Calculated properties

isolated neutral Mn–Cs atom pair, state: lowest found, energy reference: free atoms
functional: scalar-relativistic MP2
remark: not checked against measurements; less sure, as one determinant describes the pair poorly
V(r = 1.8 Å): 6.975 eV
V(r = 2 Å): 5.234 eV
V(r = 2.2 Å): 3.086 eV
V(r = 2.4 Å): 2.076 eV
V(r = 2.6 Å): 1.604 eV

α-quartz SiO2(0001) with 9.7 geminal silanols per nm², etch step (*O)SiCl3 + HF(g) → *OH + SiCl3F(g) (HF breaking the last Si-O back bond; once the site has reacted with 1 HCl), 1.44 nm² cell
functional: transition-state theory on HSE06-D3(BJ)//r2SCAN+rVV10 with a ωB97M-V cluster correction
remark: r2SCAN+rVV10 missed its lab check on barriers; a higher saddle may lie on the way
log₁₀[r(1 Torr, 25 °C)/s⁻¹] for reaction from the gas phase (r per free site): -14.7
log₁₀[r(1 Torr, 250 °C)/s⁻¹] for reaction from the gas phase (r per free site): -7.5
log₁₀[r(1 Torr, 600 °C)/s⁻¹] for reaction from the gas phase (r per free site): -3.6
log10(k/s⁻¹) for barrier crossing from the adsorbed state at 25 °C: -11.4
log10(k/s⁻¹) for barrier crossing from the adsorbed state at 250 °C: -1.6
log10(k/s⁻¹) for barrier crossing from the adsorbed state at 600 °C: 3.6

dangling bond on a silicon atom with two Si and one O nearest neighbors, in the vicinity of the interface of the Si(001)/SiO2/HfO2 stack, 0.6 Å into the Si from interface 1, the upper (001) face of Si against SiO2, total charge 0, reaction: Si-H + HF → Si-F + H2
functional: r2SCAN+rVV10
remark: one path at one site in one model; not checked against measurements
energy of the reaction's starting structure, taking the isolated uncharged passivated site plus HF in vacuum as zero: 0.28 eV
transition-state energy ETS referenced to the isolated neutral passivated dangling bond and HF(g): 1.04 eV
final-state energy relative to the isolated neutral passivated site and gas-phase HF: -1.66 eV
ΔE_rxn (separated reactants → separated products): -1.30 eV

a-InGaZnO (In:Ga:Zn = 3:1:2), O atom (bonded to 2 In and 2 Zn; 2.61 Å from the defect) at interstitial H (charge -1; as H on metal; nearest metals Zn at 1.7 Å, In at 2.0 Å, Ga at 2.9 Å, Zn at 2.9 Å and Zn at 3.2 Å)
functional: r2SCAN
remark: not checked against measurements; a learned potential made the glass; usually not the lowest form at this charge; without the cell's charged background, about 0.2 eV higher per unit of positive charge; with the core hole its sign may differ
initial-state ΔBE(O 1s) vs. the O mean in the defect-free film: -0.02 eV
initial-state ΔBE(O 1s) vs. the same atom without the defect: -0.09 eV

unmodified tungsten (110), ordered monolayer of the alkyne C12H5F17 (R-C≡CH → RCC* + ½ H2, R = 1H,1H,2H,2H-perfluorodecyl), 2.83 molecules/nm², 1 per cell
functional: rev-vdW-DF2
remark: not checked against measurements
reaction energy per molecule relative to the uncoated surface and gas-phase molecules (negative = favorable): -4.39 eV
ΔE_rxn per unit area (vs uncoated surface + gas, negative if exothermic): -12.4 eV/nm²
work function Φ of the uncoated substrate: 5.08 eV

gas-phase reaction Al(CH3CH2CH2CH2)(CH3)2 → Al(CH3CH2CH2CH2)(CH3) + CH3
functional: r2SCAN-D4//PBE0-D3(BJ)
remark: not checked against measurements
ΔHr(T = 298 K): 320.4 kJ/mol

polar orthorhombic ZrO2 (space group Pca2_1) with 3.12% of the cations replaced by Ba and 6.25% by Ta, at zero stress, single quasirandom Zr29Ta2BaO64 supercell without domain walls, tensor axes: 1 long axis, 3 along P (P = 0 in fluorite)
functional: HSE06
remark: not checked against measurements
elastic stiffness C44: 84 GPa
elastic stiffness C55: 75 GPa
elastic stiffness C66: 113 GPa

reaction 7 Al3Ti(s) + Ti(N(CH3)2)4(g) → 4 AlN(s) + 8 TiC(s) + 17 Al(s) + 12 H2(g)
functional: RPBE//rev-vdW-DF2
remark: this method missed its lab check, putting depositions too far uphill
electronic energy of reaction: -5.78 eV
free energy of reaction, ΔGr, at 200 °C and a partial pressure of 1 bar for each gas: -14.21 eV
free energy of reaction, ΔGr, at 300 °C and a partial pressure of 1 bar for each gas: -15.40 eV
free energy of reaction, ΔGr, at 400 °C and a partial pressure of 1 bar for each gas: -16.62 eV

gas-phase ion-pair formation e⁻ + AlCl2(hfac) → AlCl2⁺ + hfac⁻ + e⁻, hfac: hexafluoroacetylacetonato
functional: ωB97M-V//ωB97X-D3(BJ)
remark: not checked against measurements
thermochemical threshold at 0 K: 9.68 eV

gaseous BiMe, name: methylbismuth
functional: ωB97X-D3(BJ)
charge on the Bi atom from Hirshfeld population analysis (HPA): 0.12 e
Hirshfeld charge on the CH₃ ligand: -0.12 e
Hirshfeld ρs(Bi): 1.91
net Hirshfeld spin population (α − β) on Me: 0.10

Si, Ag interstitial defect, in the lowest-energy configuration along its migration path
functional: r2SCAN
remark: this method missed its lab check
elastic dipole P at charge +1, Fermi level at the valence band maximum, with Pij = P δij (positive for expansion of the host): 8.6 eV

bare MgO(100), Br atom (bonded to Mg of the surface; accepting an H bond from O) of reacted HBr (split into Br (on Mg) and H (on O)), coverage 0.71 per nm²
functional: HSE06 ΔSCF on r2SCAN+rVV10 geometries
remark: its lab check passed, but had no case like this; other products may be lower
Br 3d5/2 XPS binding energy referred to the vacuum level of the surface before adsorption and calibrated to a single measured peak: 72.32 eV